Computed values

Q: What does r²SCAN give for Sm2NiSiI (space group P-6m2)?
A: The average volume per atom is 24.4 Å^3/atom.

Q: What does r²SCAN give for BaGd3YSi3O13 (space group P63)?
A: The average volume per atom is 13.1 Å^3/atom.